## α-cristobalite SiO2(101) with 4.9 single silanols per nm², band of the antisymmetric deformation of CH3 bonded to O (4 modes per cell) at the reacting site after the step O-Hf(OMe)3* → O-HfH(OMe)2* + H2C=O (earlier: Hf(OMe)4 monomer binds at O-H and loses OMe as MeOH), 1.6 nm² cell
PBEsol results
remark: not checked against measurements; another conformer than in r2SCAN+rVV10; the product may have lower forms; rough, from few k-points
IR band intensity per simulation cell (sum over both field directions parallel to the surface): 18 km/mol

## β-Si3N4(0001) with 6.0 NH2 and 6.0 NH per nm², band of the umbrella of CH3 bonded to N (4 modes per cell) at the reacting site before the step N-Hf(NH2)(NMe2)2* + NH3 → N-Hf(NH2)2(NMe2)* + HNMe2 (earlier: Hf(NMe2)4 binds at N-H and loses NMe2 as HNMe2, then NH3 replaces the grafted group's NMe2 with NH2, releasing HNMe2), 1.5 nm² cell
r2SCAN+rVV10 results
remark: not checked against measurements
absolute IR intensity A per cell (E-field perpendicular to the surface): 2.1 km/mol